Simulation summary

Calculations on aqueous [Ni(C2H3N3)(H2O)5]²⁺ (octahedral, triplet, ligand bound by 1 ring N, protonated at ring N; ligand, in any protonation state: 1,2,4-triazole) with B3LYP-D4/C-PCM with no outer waters yield a maximum harmonic vibrational wavenumber of 3822 cm⁻¹.
Calculations on aqueous [SnF4(OH)2]²⁻ (octahedral, singlet) with B3LYP-D4/C-PCM with no outer waters yield a maximum harmonic vibrational wavenumber of 3798 cm⁻¹.
Calculations on [Ru(CH₄N₂O)(H₂O)₅]³⁺(aq) (octahedral, doublet, ligand bound by 1 carbonyl O; ligand, in any protonation state: urea) with B3LYP-D4/C-PCM with no outer waters yield a maximum harmonic vibrational wavenumber of 3774 cm⁻¹.
With B3LYP-D4/C-PCM with no outer waters, we obtain for aqueous [Ni(H2PO4)2(H2O)4] (octahedral, triplet, ligand bound by 2 phosphoryl O, protonated at phosphoryl O ×4; ligand, in any protonation state: phosphate) a maximum harmonic vibrational wavenumber of 3822 cm⁻¹.
With B3LYP-D4/C-PCM with no outer waters, we obtain for CrO₃Cl₂²⁻ (aq) (TBPY-5 geometry, singlet spin state) a maximum harmonic vibrational wavenumber of 976 cm⁻¹.
With B3LYP-D4/C-PCM with no outer waters, we obtain for aqueous-phase CH₄O₃S (singlet, protonated at sulfuryl O; ligand, in any protonation state: methanesulfonate) a maximum harmonic vibrational wavenumber of 3669 cm⁻¹.
With B3LYP-D4/C-PCM with no outer waters, we obtain for the hydrated C₇H₄O₃²⁻ ion in solution (singlet; ligand, in any protonation state: salicylate) a maximum harmonic vibrational wavenumber of 3185 cm⁻¹.
Calculations on aqueous P2O7⁴⁻ (singlet; ligand, in any protonation state: pyrophosphate) with B3LYP-D4/C-PCM with no outer waters yield a maximum harmonic vibrational wavenumber of 1069 cm⁻¹.
Calculations on MoO(O₂)₃²⁻ (aq) (roughly pentagonal bipyramidal, singlet, ligand bound by 6 O; ligand, in any protonation state: peroxide) with B3LYP-D4/C-PCM with no outer waters yield a maximum harmonic vibrational wavenumber of 935 cm⁻¹.
With B3LYP-D4/C-PCM with no outer waters, we obtain for [Fe(CH₂N₅)(H₂O)₅]+ in water (octahedral, quintet, ligand bound by 1 ring N; ligand, in any protonation state: 5-aminotetrazolate) a maximum harmonic vibrational wavenumber of 3829 cm⁻¹.
Calculations on aqueous [Sn(NO3)(H2O)3]⁺ (roughly square pyramidal, singlet, ligand bound by 2 O; ligand, in any protonation state: nitrate) with B3LYP-D4/C-PCM with no outer waters yield a maximum harmonic vibrational wavenumber of 3813 cm⁻¹.
With B3LYP-D4/C-PCM with no outer waters, we obtain for Sn(C₃H₂O₄)(OH)₄²⁻ (aq) (octahedral, singlet, ligand bound by 2 carboxyl O; ligand, in any protonation state: malonate) a maximum harmonic vibrational wavenumber of 3798 cm⁻¹.
Calculations on MoO₃(C₂H₄O₂)²⁻ (aq) (distorted trigonal bipyramidal, singlet, ligand bound by 2 alcohol O; ligand, in any protonation state: ethylene glycol) with B3LYP-D4/C-PCM with no outer waters yield a maximum harmonic vibrational wavenumber of 3026 cm⁻¹.
With B3LYP-D4/C-PCM with no outer waters, we obtain for [Cu(C₃H₂O₄)(H₂O)₃](aq) (square pyramidal, doublet, ligand bound by 2 carboxyl O; ligand, in any protonation state: malonate) a maximum harmonic vibrational wavenumber of 3839 cm⁻¹.
With B3LYP-D4/C-PCM with no outer waters, we obtain for the hydrated H₂P₂O₇²⁻ ion in solution (singlet, protonated at phosphoryl O ×2; ligand, in any protonation state: pyrophosphate) a maximum harmonic vibrational wavenumber of 3762 cm⁻¹.
With B3LYP-D4/C-PCM with no outer waters, we obtain for [NbOF₃(H₂O)₂](aq) (distorted octahedral coordination, spin singlet) a maximum harmonic vibrational wavenumber of 3832 cm⁻¹.
Calculations on [Ga(C₂H₄NO₂)(H₂O)₄]2+ in water (octahedral, singlet, ligand bound by 1 amine N and 1 carboxyl O; ligand, in any protonation state: glycinate) with B3LYP-D4/C-PCM with no outer waters yield a maximum harmonic vibrational wavenumber of 3794 cm⁻¹.
Calculations on aqueous [Al(C2H4NO2)(OH)(H2O)3]⁺ (octahedral, singlet, ligand bound by 1 amine N and 1 carboxyl O; ligand, in any protonation state: glycinate) with B3LYP-D4/C-PCM with no outer waters yield a maximum harmonic vibrational wavenumber of 3848 cm⁻¹.
Calculations on aqueous C5H12NO2S⁺ (singlet, protonated at amine N and carboxyl O; ligand, in any protonation state: L-methioninate) with B3LYP-D4/C-PCM with no outer waters yield a maximum harmonic vibrational wavenumber of 3687 cm⁻¹.
With B3LYP-D4/C-PCM with no outer waters, we obtain for [Ba(HO₂)(OH)(H₂O)₆](aq) (distorted dodecahedral, singlet, ligand bound by 1 O, protonated at O; ligand, in any protonation state: peroxide) a maximum harmonic vibrational wavenumber of 3851 cm⁻¹.
With B3LYP-D4/C-PCM with no outer waters, we obtain for aqueous [Fe(NH2OH)3(H2O)3]³⁺ (octahedral, sextet, ligand bound by 3 O on N, protonated at amine N ×3; ligand, in any protonation state: hydroxylamine) a maximum harmonic vibrational wavenumber of 3809 cm⁻¹.
Calculations on aqueous [MoO2Cl2(OH)(H2O)]⁻ (distorted octahedral, singlet) with B3LYP-D4/C-PCM with no outer waters yield a maximum harmonic vibrational wavenumber of 3815 cm⁻¹.
Calculations on the monoanion [Hf(C₂H₄NO₂)(OH)₄]⁻ in water solution (distorted octahedral, singlet, ligand bound by 1 amine N and 1 carboxyl O; ligand, in any protonation state: glycinate) with B3LYP-D4/C-PCM with no outer waters yield a maximum harmonic vibrational wavenumber of 3860 cm⁻¹.
With B3LYP-D4/C-PCM with no outer waters, we obtain for [SnF(H₂O)₅]³⁺(aq) (singlet octahedral complex) a maximum harmonic vibrational wavenumber of 3723 cm⁻¹.
Calculations on the monoanion [Si(C₃H₄O₃)(OH)₃]⁻ in water solution (trigonal bipyramidal, singlet, ligand bound by 1 alcohol O and 1 carboxyl O; ligand, in any protonation state: L-lactate) with B3LYP-D4/C-PCM with no outer waters yield a maximum harmonic vibrational wavenumber of 3839 cm⁻¹.
Calculations on [Zr(C₆H₅O₇)(OH)(H₂O)₄](aq) (square antiprismatic, singlet, ligand bound by 1 alcohol O and 2 carboxyl O, protonated at carboxyl O; ligand, in any protonation state: citrate) with B3LYP-D4/C-PCM with no outer waters yield a maximum harmonic vibrational wavenumber of 3831 cm⁻¹.
With B3LYP-D4/C-PCM with no outer waters, we obtain for aqueous [SbF3(H2O)2] (roughly square pyramidal, singlet) a maximum harmonic vibrational wavenumber of 3826 cm⁻¹.
Calculations on aqueous [MoF3(OH)(H2O)2]⁻ (octahedral, quartet) with B3LYP-D4/C-PCM with no outer waters yield a maximum harmonic vibrational wavenumber of 3815 cm⁻¹.
With B3LYP-D4/C-PCM with no outer waters, we obtain for [La(NH₃)(OH)(H₂O)₇]2+ in water (tricapped trigonal prismatic, singlet) a maximum harmonic vibrational wavenumber of 3839 cm⁻¹.
Calculations on [Ti(C₆H₄NO₂)(OH)₃(H₂O)](aq) (distorted octahedral, singlet, ligand bound by 1 carboxyl O and 1 ring N; ligand, in any protonation state: picolinate) with B3LYP-D4/C-PCM with no outer waters yield a maximum harmonic vibrational wavenumber of 3830 cm⁻¹.
Calculations on [Au(H₂O)₂]+ in water (linear singlet complex) with B3LYP-D4/C-PCM with no outer waters yield a maximum harmonic vibrational wavenumber of 3772 cm⁻¹.
With B3LYP-D4/C-PCM with no outer waters, we obtain for aqueous [WO3F(OH)]²⁻ (distorted trigonal bipyramidal, singlet) a maximum harmonic vibrational wavenumber of 3778 cm⁻¹.